DFT results

HSE06 hybrid DFT run on ordered MgS0.5Te0.5(11-20) slab (R3m), 8.5 Å thick finished: VBM depth below vacuum = 6.2 eV
DFT-LDA run on Ti2Co3Ge (P63/mmc) finished: DOS near EF (about ±0.4 eV) = 1.186 states/eV per atom
DFT-LDA run on H6PNO4 (I-42d), Si_N defect, 1 out of 4 finished: total magnetization of the cell = 1 μ_B, largest on-site spin moment = 0.228 μ_B
AM05 run on RbReO4 (I41/a), (001) surface, 6.5 Å film finished: VBM depth below vacuum = 7.2 eV
PBEsol+D3(BJ) run on ordered HgGeP0.5As1.5 (C2), S_As defect (site 2 of 2), with 8.33% sulfur finished: computed electronic gap between occupied and empty levels = 0.000 eV
DFT-LDA run on CdSn4Se5, (001) film, roughly 15 Å in thickness, a {100} face of the cubic parent, outermost selenium substituted with tellurium finished: DOS near EF (about ±0.2 eV) = 0.304 states/eV per atom
HISS run on cesium tribromide (Pnma) finished: computed Eg = 4.0 eV
HSE06 hybrid DFT run on BaCaCdPAs (Cmc21), (100) surface, 4.4 Å film finished: mean NN distance = 2.693 Å, slab thickness between the outermost nuclei = 5.953 Å, shortest interatomic distance = 2.556 Å
HISS run on Nb4V2C3(10-10) slab (P31m), 18.2 Å thick (remark: doubtful: it includes the strain energy of another functional's geometry) finished: surface energy γ = 3.4 J/m^2
r2SCAN meta-GGA run on La2CoPtO6 (P21/c), Bi_Co defect, 1 out of 4 finished: total magnetization of the cell = 8 μ_B, largest on-site spin moment = 2.561 μ_B
r2SCAN meta-GGA run on Sc2N(11-20) slab (P63mc), 9.6 Å thick finished: DOS near EF (about ±0.2 eV) = 0.916 states/eV per atom
DFT (PBEsol) run on Si4C3Sn(11-20) slab (R3m), 6.6 Å thick finished: surface energy γ = 1.5 J/m^2
SG4 run on Y2AuZn5 (P21/m), Sn_Zn defect (6-fold site), 1 out of 20 finished: DOS near EF (about ±0.4 eV) = 0.525 states/eV per atom
HSE06+D3(BJ) run on Nb5Se2 (I4/mmm), sheet, 2 layers thick finished: computed Eg = 0.0 eV
BLYP run on Ru2Ir3Zn (P4/mmm), (101) surface, 13.1 Å film finished: computed Eg = 0.0 eV
HSE06 hybrid DFT run on Ir8Cu (I4/mmm), (100) surface, 8.1 Å film finished: DOS near EF (about ±0.2 eV) = 0.847 states/eV per atom